transition-state theory on r²SCAN+rVV10 run on amorphous HfO2 with 6.7 OH per nm², reaction [C4H9S]* + Y(MeCp)3 → MeCp* + [C4H9S]Y(MeCp)2 (Y(MeCp)3 = tris(methylcyclopentadienyl)yttrium) at a full inhibitor layer of butanethiol (bound by BuSH + OH* → C4H9S* + H2O; 3.3 per nm²), 1.19 nm² cell, gas at 10 Pa (remark: not checked against measurements; in the adsorbed product the ligand only bridges to the surface; one patch of a glass that a learned potential made; with estimated vibrations) finished: Arrhenius activation energy for desorption of the gaseous product at 250 °C = 1.51 eV, log10 A (s⁻¹) for desorption of the gaseous product at 250 °C = 21.3, base-10 logarithm of the product desorption rate constant in s⁻¹ at 250 °C = 6.8
transition-state theory on optB88-vdW//r²SCAN+rVV10 run on bare TiN(100), reaction MoO2Cl2 → MoO2Cl2* (between the inhibitors) at a full inhibitor layer of butylsilane (bound by SiH3(nBu) → SiC4H11* + ½ H2; 5.6 per nm²), 1.78 nm² cell, gas at 10 Pa (remark: not checked against measurements; from a constrained structure, not a true saddle; the reference layer relaxed to a lower form; the top may be a constrained point on the way into the layer; with estimated vibrations) finished: log10 of the net turnover frequency in s⁻¹ at 250 °C, neglecting competing reactions = -28.0, log10 of the net turnover frequency in s⁻¹ at 400 °C, neglecting competing reactions = -21.8, log10 of the net turnover frequency in s⁻¹ at 550 °C, neglecting competing reactions = -17.9
transition-state theory on r²SCAN+rVV10 run on bare (110) face of tungsten, reaction [C2H5S]* + Hf(NMe2)4 → NMe2* + [C2H5S]Hf(NMe2)3 (Hf(NMe2)4 = tetrakis(dimethylamido)hafnium) at a full inhibitor layer of diethyl disulfide (bound by Et2S2 → 2 C2H5S*; 2.7 per nm²), 1.48 nm² surface unit cell, gas-phase pressure of 10 Pa (remark: not checked against measurements; with estimated vibrations) finished: log₁₀ of the Arrhenius prefactor for the surface reaction starting from the adsorbed state, in s⁻¹, at 250 °C = 8.5
transition-state theory on rev-vdW-DF2//r²SCAN+rVV10 run on NH2-functionalized α-cristobalite SiO2(101) (4.9 groups nm⁻²), (cyclopentadienyl)tris(dimethylamido)hafnium adsorbed, 1.63 nm² periodic slab model (remark: not checked against measurements; the slab has a lower form; the surface is metastable, as it has a lower form) finished: k_B T² d ln k_des/dT for molecular desorption at 250 °C = 0.65 eV, log10 of the molecular desorption rate constant in s⁻¹ at 150 °C = 11.1, log10 of the molecular desorption rate constant in s⁻¹ at 250 °C = 12.6
r²SCAN+rVV10 run on Co(0001) slab carrying a complete H adlayer in the fcc hollows, reaction MoCl5 → MoCl4* + Cl*, 0.84 nm² periodic slab model (remark: this method missed its lab check on barriers; the saddle may be that of another motion) finished: TS energy relative to separated reactants = -0.20 eV
transition-state theory on rev-vdW-DF2//r²SCAN+rVV10 run on wz-CoO(0001) with 5.7 bridging OH nm⁻², as a model of the native oxide on cobalt, reaction O-H* + Ru(tmm)(CO)3 → O-Ru(CO)3(tmm·H)* (Ru(tmm)(CO)3 = tricarbonyl(trimethylenemethane)ruthenium) at a full inhibitor layer of aniline (bound by aniline + OH* → C6H6N* + H2O; 3.6 per nm²), 1.40 nm² surface unit cell, gas-phase pressure of 10 Pa (remark: not checked against measurements; an upper limit; from a constrained structure, not a true saddle; the true top may be higher; this method nearly closes the oxide's gap; with estimated vibrations) finished: log10 of the surface reaction rate constant relative to the adsorbed state, k in s⁻¹, T = 250 °C = -13.7
optB88-vdW//r²SCAN+rVV10 run on bare (111) face of copper, tetrakis(dimethylamido)hafnium adsorbed on a full inhibitor layer of butyltrihydroxysilane (bound by Si(nBu)(OH)3 → SiC4H11O3* + ½ H2; 5.4 per nm²), 1.48 nm² periodic slab model (remark: not checked against measurements; the reference layer relaxed to a lower form) finished: ΔE_ads for the molecularly adsorbed state (negative = stable) = -0.72 eV
r²SCAN+rVV10 run on bare (0001) face of ruthenium, reaction [C5H7O2]* + HfCp2Me2 → Me* + [C5H7O2]Hf(C5H5)2Me* (HfCp2Me2 = bis(cyclopentadienyl)dimethylhafnium) at a full inhibitor layer of acetylacetone (enol) (bound by Hacac → C5H7O2* + ½ H2; 2.5 per nm²), 1.57 nm² periodic slab model (remark: other bonds change too) finished: d(Hf–O) of the reacting pair at the TS = 2.82 Å, d(Hf–C) of the reacting pair at the TS = 2.51 Å, d(C–Ru) of the reacting pair at the TS = 2.24 Å
transition-state theory on optB88-vdW//r²SCAN+rVV10 run on amorphous Al2O3 with 7.2 OH per nm², reaction C7H5O2* + H* → PhCOOH at a full inhibitor layer of benzoic acid (bound by PhCOOH + OH* → C7H5O2* + H2O; 4.5 per nm²), 1.11 nm² cell (remark: r2SCAN+rVV10 missed its lab check on layers' densities and losses; one patch of a glass that a learned potential made; the saddle may be that of another motion; the slab has a lower form) finished: log10 of the net turnover frequency in s⁻¹ at 150 °C, neglecting competing reactions = -0.8, log10 of the net turnover frequency in s⁻¹ at 250 °C, neglecting competing reactions = 2.0, log10 of the net turnover frequency in s⁻¹ at 350 °C, neglecting competing reactions = 3.8, log10 of the net turnover frequency in s⁻¹ at 450 °C, neglecting competing reactions = 5.1
r²SCAN+rVV10 run on O-precovered Mo(110) (θ = 0.5 ML, threefold hollows, 2×1 structure), reaction HfCl4 → HfCl3* + Cl* at a full inhibitor layer of aniline (bound by aniline → C6H6N* + ½ H2; 3.9 per nm²), less one molecule per cell,, 1.82 nm² periodic slab model finished: Bader atomic charge of the Mo atom taking part in the reaction, at the transition state = 0.38 e, Bader atomic charge of the O atom taking part in the reaction, at the transition state = -1.24 e, Bader atomic charge of the Hf atom taking part in the reaction, at the transition state = 2.51 e, Bader atomic charge of the Cl atom taking part in the reaction, at the transition state = -0.62 e
transition-state theory on ωB97M-V//r²SCAN+rVV10 run on β-Si3N4(0001) with 6.0 OH and 6.0 NH per nm², carrying the product of O-H* + Ru(cymene)(chd) → O-Ru(cymene)(chd·H)*, H2 adsorbed, 1.50 nm² cell (remark: not checked against measurements; the slab has a lower form) finished: log10 of the molecular desorption rate constant in s⁻¹ at 150 °C = 12.9, log10 of the molecular desorption rate constant in s⁻¹ at 250 °C = 13.0, log10 of the molecular desorption rate constant in s⁻¹ at 350 °C = 13.0, log10 of the molecular desorption rate constant in s⁻¹ at 450 °C = 13.0
transition-state theory on r²SCAN+rVV10 run on disordered RuO2 on Ru(0001) with an OH density of 3.8 nm⁻² (ruthenium native-oxide model), reaction Ru(acac)3 → C15H20O6Ru* + H* (by C-H scission; Ru(acac)3 = tris(acetylacetonato)ruthenium), 1.57 nm² surface unit cell, gas-phase pressure of 10 Pa (remark: this method missed its lab check on sticking probabilities; one patch of a glass that a learned potential made; with estimated vibrations) finished: log₁₀ of the Arrhenius prefactor for the surface reaction starting from the adsorbed state, in s⁻¹, at 250 °C = 13.0, log10 of the surface reaction rate constant relative to the adsorbed state, k in s⁻¹, T = 250 °C = 0.9